DFT results

Sc₂PdGe (space group Fm-3m), (211) surface plane by r2SCAN → WF 3.54 eV
ordered In₀.₅Al₀.₅N (space group Pmc2₁), (010) surface plane by the study of adsorption in HSE06+D4 (starting from r²SCAN's structures) → E_ads(H) from HSE06+D4 -1.41 eV
Mg2Si2AsP3 (space group C2) by HSE06 → theoretical smallest direct gap 1.92 eV, theoretical band gap including spin-orbit coupling 1.91 eV
Ba₃Hg₃Bi₄ (space group I-43d) by r²SCAN+rVV10 → shear modulus G 21 GPa, Young modulus 54 GPa
Cd₅ZnO₆ (space group C2/m) by r2SCAN → density ρ 8.02 g/cm³, decomposition energy (negative if stable) 43 meV per atom, energy of cohesion 3.25 eV atom⁻¹
Ag₂CdSiTeSe₃ (space group Cm), F interstitial defect by a hydrogen-like model (on r²SCAN+rVV10's band mass) (remark: a hydrogen-like estimate) → EA − EV 0.10 eV, depth ΔE of the deepest defect level from the closer of Ec and Ev 0.10 eV
MgGa₂SiN₄ (space group Pmn2₁) by HSE06 → theoretical smallest direct gap 4.53 eV, theoretical band gap including spin-orbit coupling 4.44 eV
Na₂BeSnS₄ (space group I-4) by r2SCAN → atomic volume 22.4 Å³/atom